Simulation summary

trigonal Ti3Se2S4 (P3m1) | r2SCAN+rVV10 | Re εr at 633 nm wavelength 3.2 | absorptive part ε2 of the complex permittivity for 633 nm light 13
tetragonal CaLaN (P4/nmm) | r2SCAN+rVV10 | Re εr at 633 nm wavelength -2.0 | absorptive part ε2 of the complex permittivity for 633 nm light 5.7